Calculated properties

TaW7 (Im-3m) by r²SCAN => mean atoms-in-molecules (AIM) charge on Ta 0.85 e, mean atoms-in-molecules (AIM) charge on W -0.12 e
BaSrZnS3 (Pnma) by r²SCAN+rVV10 => mean atoms-in-molecules (AIM) charge on Ba 1.47 e, mean atoms-in-molecules (AIM) charge on Sr 1.54 e, mean atoms-in-molecules (AIM) charge on Zn 0.87 e, mean atoms-in-molecules (AIM) charge on S -1.30 e
MgCdIn2Cl6 (P4mm) by r²SCAN+rVV10 => mean atoms-in-molecules (AIM) charge on Mg 1.75 e, mean atoms-in-molecules (AIM) charge on Cd 1.25 e, mean atoms-in-molecules (AIM) charge on In 0.83 e, mean atoms-in-molecules (AIM) charge on Cl -0.78 e
Cs4NaCe3Se8 (R-3m) by r²SCAN+rVV10 => mean atoms-in-molecules (AIM) charge on Cs 0.77 e, mean atoms-in-molecules (AIM) charge on Na 0.86 e, mean atoms-in-molecules (AIM) charge on Ce 1.87 e, mean atoms-in-molecules (AIM) charge on Se -1.19 e
PdCu3Al2 (C2/m) by r²SCAN => mean atoms-in-molecules (AIM) charge on Pd -1.88 e, mean atoms-in-molecules (AIM) charge on Cu -0.41 e, mean atoms-in-molecules (AIM) charge on Al 1.55 e
Sc3Pd4Al4 (Immm) by r²SCAN => mean atoms-in-molecules (AIM) charge on Sc 1.60 e, mean atoms-in-molecules (AIM) charge on Pd -2.67 e, mean atoms-in-molecules (AIM) charge on Al 1.47 e
C16H13N3 (P-1) by r²SCAN+rVV10 => mean atoms-in-molecules (AIM) charge on C 0.18 e, mean atoms-in-molecules (AIM) charge on H 0.07 e, mean atoms-in-molecules (AIM) charge on N -1.30 e
Mg5Si3 (I4/mcm) by r²SCAN => mean atoms-in-molecules (AIM) charge on Mg 1.53 e, mean atoms-in-molecules (AIM) charge on Si -2.55 e
C3H5N7O5 (P2_1) by r²SCAN+rVV10 => mean atoms-in-molecules (AIM) charge on C 1.39 e, mean atoms-in-molecules (AIM) charge on H 0.43 e, mean atoms-in-molecules (AIM) charge on O -0.67 e, mean atoms-in-molecules (AIM) charge on N -0.43 e
RbBa2Ni2F9 (R3m) by r²SCAN+U => mean atoms-in-molecules (AIM) charge on Rb 0.90 e, mean atoms-in-molecules (AIM) charge on Ba 1.74 e, mean atoms-in-molecules (AIM) charge on Ni 1.47 e, mean atoms-in-molecules (AIM) charge on F -0.81 e
SrPt2Ge2 (P4/nmm) by r²SCAN => mean atoms-in-molecules (AIM) charge on Sr 1.43 e, mean atoms-in-molecules (AIM) charge on Pt -1.04 e, mean atoms-in-molecules (AIM) charge on Ge 0.32 e
Zr2Pt3 (Cmcm) by r²SCAN => mean atoms-in-molecules (AIM) charge on Zr 1.84 e, mean atoms-in-molecules (AIM) charge on Pt -1.23 e
La2Pt4B (P2_1/m) by r²SCAN => mean atoms-in-molecules (AIM) charge on La 1.70 e, mean atoms-in-molecules (AIM) charge on Pt -0.96 e, mean atoms-in-molecules (AIM) charge on B 0.43 e
Cu3As (I-43d) by r²SCAN => mean atoms-in-molecules (AIM) charge on Cu 0.16 e, mean atoms-in-molecules (AIM) charge on As -0.47 e
PdSiP (C2/m) by r²SCAN => mean atoms-in-molecules (AIM) charge on Pd -0.31 e, mean atoms-in-molecules (AIM) charge on Si 1.55 e, mean atoms-in-molecules (AIM) charge on P -1.24 e
C16H12N2S3 (P-1) by r²SCAN+rVV10 => mean atoms-in-molecules (AIM) charge on C 0.07 e, mean atoms-in-molecules (AIM) charge on H 0.08 e, mean atoms-in-molecules (AIM) charge on N -1.28 e, mean atoms-in-molecules (AIM) charge on S 0.16 e